SbAsSe3 (P21/m), electrons; HSE06 + SOC; Seebeck coefficient at 900 K (doping 1e+18 per cm³): -132 μV/K; Seebeck coefficient at 900 K (doping 1e+19 per cm³): -303 μV/K; Seebeck coefficient at 900 K (doping 1e+20 per cm³): -250 μV/K; Seebeck coefficient at 900 K (doping 1e+21 per cm³): -119 μV/K
hexagonal CaCdGe (P-62m, #189), hole carriers; r2SCAN + SOC (remark: The undoped crystal's own electrons and holes change the coefficient by 10 μV/K or more up to 10²⁰ per cm³ at 300 K, up to 10²⁰ at 600 K and up to 10²⁰ at 900 K, and the second set's often at heavier doping and lower temperature too. Those values, of which some even have their sign reversed, hang on the overlap, and on giving electrons and holes the same relaxation time. r2SCAN can close a real gap. HSE06 gives these bands no gap); Seebeck coefficient at 900 K (doping 1e+18 per cm³): -79 μV/K; Seebeck coefficient at 900 K (doping 1e+19 per cm³): -76 μV/K; Seebeck coefficient at 900 K (doping 1e+20 per cm³): -43 μV/K; Seebeck coefficient at 900 K (doping 1e+21 per cm³): 62 μV/K
bazirite (BaZrSi$_3$O$_9$), mobile electrons; HSE06 + SOC; Seebeck coefficient at 900 K (doping 1e+18 per cm³): -757 μV/K; Seebeck coefficient at 900 K (doping 1e+19 per cm³): -559 μV/K; Seebeck coefficient at 900 K (doping 1e+20 per cm³): -361 μV/K; Seebeck coefficient at 900 K (doping 1e+21 per cm³): -164 μV/K
monoclinic BaAgScS$_3$ (P2$_1$/m, #11), hole carriers; r2SCAN + SOC (remark: The undoped crystal's own electrons and holes change the coefficient by 10 μV/K or more up to 10¹⁸ per cm³ at 900 K, and the second set's often at heavier doping and lower temperature too. Those values hang on the gap, and on giving electrons and holes the same relaxation time. r2SCAN usually makes a gap too narrow. HSE06 gives these bands a gap of 1.66 eV); Seebeck coefficient at 900 K (doping 1e+18 per cm³): 575 μV/K; Seebeck coefficient at 900 K (doping 1e+19 per cm³): 459 μV/K; Seebeck coefficient at 900 K (doping 1e+20 per cm³): 265 μV/K; Seebeck coefficient at 900 K (doping 1e+21 per cm³): 84 μV/K
monoclinic Ba$_2$P$_7$Cl (P2$_1$/m, #11), mobile electrons; HSE06 + SOC; Seebeck coefficient at 900 K (doping 1e+18 per cm³): -655 μV/K; Seebeck coefficient at 900 K (doping 1e+19 per cm³): -458 μV/K; Seebeck coefficient at 900 K (doping 1e+20 per cm³): -265 μV/K; Seebeck coefficient at 900 K (doping 1e+21 per cm³): -103 μV/K
K2NiAs2 (Cmcm), holes; HSE06 + SOC; Seebeck coefficient at 900 K (doping 1e+18 per cm³): 706 μV/K; Seebeck coefficient at 900 K (doping 1e+19 per cm³): 553 μV/K; Seebeck coefficient at 900 K (doping 1e+20 per cm³): 354 μV/K; Seebeck coefficient at 900 K (doping 1e+21 per cm³): 150 μV/K
2H-AgAlO$_2$, hole carriers; HSE06 + SOC; Seebeck coefficient at 900 K (doping 1e+18 per cm³): 883 μV/K; Seebeck coefficient at 900 K (doping 1e+19 per cm³): 685 μV/K; Seebeck coefficient at 900 K (doping 1e+20 per cm³): 486 μV/K; Seebeck coefficient at 900 K (doping 1e+21 per cm³): 286 μV/K
primitive-mixed CuAu Cu$_2$ZnSnS$_4$, hole carriers; r2SCAN + SOC (remark: The undoped crystal's own electrons and holes change the coefficient by 10 μV/K or more up to 10¹⁸ per cm³ at 300 K, up to 10²⁰ at 600 K and up to 10²⁰ at 900 K, and the second set's often at heavier doping and lower temperature too. Those values, of which some even have their sign reversed, hang on the gap, and on giving electrons and holes the same relaxation time. r2SCAN usually makes a gap too narrow. HSE06 gives these bands a gap of 0.98 eV); Seebeck coefficient at 900 K (doping 1e+18 per cm³): -64 μV/K; Seebeck coefficient at 900 K (doping 1e+19 per cm³): -30 μV/K; Seebeck coefficient at 900 K (doping 1e+20 per cm³): 223 μV/K; Seebeck coefficient at 900 K (doping 1e+21 per cm³): 173 μV/K
triclinic ReTe$_2$ (P-1, #2), mobile electrons; HSE06 + SOC; Seebeck coefficient at 900 K (doping 1e+18 per cm³): 87 μV/K; Seebeck coefficient at 900 K (doping 1e+19 per cm³): -426 μV/K; Seebeck coefficient at 900 K (doping 1e+20 per cm³): -330 μV/K; Seebeck coefficient at 900 K (doping 1e+21 per cm³): -142 μV/K
tetragonal MgCdZn$_2$O$_4$ (I-42m, #121), hole carriers; HSE06 + SOC; Seebeck coefficient at 900 K (doping 1e+18 per cm³): 827 μV/K; Seebeck coefficient at 900 K (doping 1e+19 per cm³): 628 μV/K; Seebeck coefficient at 900 K (doping 1e+20 per cm³): 431 μV/K; Seebeck coefficient at 900 K (doping 1e+21 per cm³): 242 μV/K
CuScSeS (C2/m), electrons; r2SCAN + SOC (remark: The undoped crystal's own electrons and holes change the coefficient by 10 μV/K or more up to 10¹⁸ per cm³ at 900 K, and the second set's often at heavier doping and lower temperature too. Those values hang on the gap, and on giving electrons and holes the same relaxation time. r2SCAN usually makes a gap too narrow. HSE06 gives these bands a gap of 1.63 eV); Seebeck coefficient at 900 K (doping 1e+18 per cm³): -455 μV/K; Seebeck coefficient at 900 K (doping 1e+19 per cm³): -536 μV/K; Seebeck coefficient at 900 K (doping 1e+20 per cm³): -343 μV/K; Seebeck coefficient at 900 K (doping 1e+21 per cm³): -162 μV/K
monoclinic CdZnTeSe (Cc, #9), hole carriers; HSE06 + SOC; Seebeck coefficient at 900 K (doping 1e+18 per cm³): 631 μV/K; Seebeck coefficient at 900 K (doping 1e+19 per cm³): 434 μV/K; Seebeck coefficient at 900 K (doping 1e+20 per cm³): 248 μV/K; Seebeck coefficient at 900 K (doping 1e+21 per cm³): 102 μV/K
C54 RuAl$_2$, mobile electrons; HSE06 + SOC; Seebeck coefficient at 900 K (doping 1e+18 per cm³): 166 μV/K; Seebeck coefficient at 900 K (doping 1e+19 per cm³): -344 μV/K; Seebeck coefficient at 900 K (doping 1e+20 per cm³): -399 μV/K; Seebeck coefficient at 900 K (doping 1e+21 per cm³): -221 μV/K
rhombohedral Al$_7$S$_{10}$ (R32, #155), mobile electrons; HSE06 + SOC; Seebeck coefficient at 900 K (doping 1e+18 per cm³): -679 μV/K; Seebeck coefficient at 900 K (doping 1e+19 per cm³): -480 μV/K; Seebeck coefficient at 900 K (doping 1e+20 per cm³): -282 μV/K; Seebeck coefficient at 900 K (doping 1e+21 per cm³): -89 μV/K
orthorhombic CaZn$_3$O$_4$ (Amm2, #38), hole carriers; r2SCAN + SOC; Seebeck coefficient at 900 K (doping 1e+18 per cm³): 838 μV/K; Seebeck coefficient at 900 K (doping 1e+19 per cm³): 640 μV/K; Seebeck coefficient at 900 K (doping 1e+20 per cm³): 442 μV/K; Seebeck coefficient at 900 K (doping 1e+21 per cm³): 249 μV/K
triclinic La$_2$Si$_2$O$_7$ (P1, #1), hole carriers; r2SCAN + SOC (remark: The holes are so heavy that they may hop rather than move in bands, which the calculation assumes); Seebeck coefficient at 900 K (doping 1e+18 per cm³): 806 μV/K; Seebeck coefficient at 900 K (doping 1e+19 per cm³): 607 μV/K; Seebeck coefficient at 900 K (doping 1e+20 per cm³): 409 μV/K; Seebeck coefficient at 900 K (doping 1e+21 per cm³): 211 μV/K